| crystal | symmetry | case | functional | remark | result |
|---|---|---|---|---|---|
| ordered In0.125Al0.875N | Cm, no. 8 | vanadium-on-Al substitution, atomically ordered alloy, substitution at the 4b Wyckoff site, 4 neighbouring N atoms, average site–N distance 1.90 Å | HSE | less sure for a partly filled d or f shell; the host's gap may be too narrow; this method missed its lab check | ε(2+/+) − E_v 1.17 eV; E_c − ε(2+/+) 3.37 eV; ε(+/0) − E_v 2.17 eV; E_c − ε(+/0) 2.37 eV; ε(0/−) − E_v 4.28 eV; E_c − ε(0/−) 0.26 eV |
| Zn2SnO4 | P4_122, no. 91 | Sr-on-Zn substitution, Wyckoff position 4c, coordinated by 4 O at an average distance of 1.99 Å | DD-RSH-CAM | the host's gap may be too wide | ε(+/0) − E_v 0.96 eV; E_c − ε(+/0) 3.82 eV |
| O_i in a-InGaZnO4 | - | at a site where it rests at charge 0 as a peroxide ion, with O bonded to Ga at 1.94 Å, Ga at 2.32 Å, and O bonded to Ga at 1.89 Å, Zn at 2.27 Å, Zn at 2.36 Å | r²SCAN | a learned potential made the glass; not checked against measurements, and a related check on crystals missed; a single hole may be bound too weakly; one site in one model | ε(−/2−) − E_v 0.11 eV |
| Si_Sn in free-standing monolayer SnO | - | - | r²SCAN+rVV10 + spin-orbit coupling | the same atoms are lower as another defect; such values missed their lab check | ε(+/0) − E_v 1.70 eV; E_c − ε(+/0) 1.71 eV; ε(+1/0) vs. vacuum -4.17 eV; ε(0/−) − E_v 2.79 eV; E_c − ε(0/−) 0.62 eV; ε(0/-1) vs. vacuum -3.07 eV |
| rhombohedral Bi2Se3 | - | P-on-Se substitution, Wyckoff position 6c, coordinated by 3 Bi at an average distance of 2.85 Å | HSE | spin-orbit coupling matters here, and is left out; a charge may not be stable; an unsure finite-size correction; this method missed its lab check | ε(5+/−) − E_v 0.30 eV; E_c − ε(5+/−) 0.54 eV |
| HfZrO4 | Pc | Ta on Hf's site next to a vacancy of Zr, an ordered alloy, in its lowest form at each charge | HSE | its two charges lie on unlike sites or axes; not checked against measurements | ε(−/3−) − E_v 1.82 eV; d(E_T − E_V)/dp, -1/-3 level 16 meV/GPa; ∂(E_CBM − ε(-1/-3))/∂P -5 meV/GPa |
| ZnTe | F-43m | interstitial Pt | HSE | a lower state may be missing; spin-orbit coupling matters here, and is left out; less sure for a partly filled d or f shell; this method missed its lab check | ε(+/0) − E_v 0.21 eV; E_c − ε(+/0) 2.11 eV |
| Ge | - | substitutional W, M_tot = 2 μ_B at q = 0, M_tot = 1 μ_B at q = -1 | HISS | the spin is unsure; this method missed its lab check | ε(0/−) − E_v 0.97 eV; E_c − ε(0/−) 0.10 eV |
| GaAl3P4 | P-43m | Cr on Al's site, an ordered alloy | r²SCAN with HSE06 band edges | less sure for a partly filled d or f shell; this method missed its lab check | ε(+/0) − E_v 0.77 eV; E_c − ε(+/0) 1.54 eV; ε(0/−) − E_v 1.56 eV; E_c − ε(0/−) 0.75 eV |
| 4H-SiC | P63mc | Al on Si's site next to interstitial F, on the hexagonal site of Si, net spin 0 μB at charge 0 and 1 μB at charge -1, in a metastable form at charge 0 | DD-r²SCAN | one charge is never the lowest (negative U) | ε(0/−) − E_v 1.92 eV; E_c − ε(0/−) 1.59 eV |
| Al7BN8 | Cm, no. 8 | Ru interstitial, ordered alloy | G0W0 from r²SCAN + r²SCAN relaxation energies | a lower state may be missing; less sure for a partly filled d or f shell; an unsure finite-size correction; the host's gap may be too narrow; not converged with the cell's size; not checked against measurements | ε(3+/2+) − E_v 1.25 eV |
| interstitial Au in amorphous Si3N4 | - | mean of per-cell minimum-energy sites | PBEsol on r²SCAN geometries | not checked against measurements; a learned potential made the glass; the guest binds to a flaw of the glass in some cells | ε(+/−) − E_v 1.39 eV |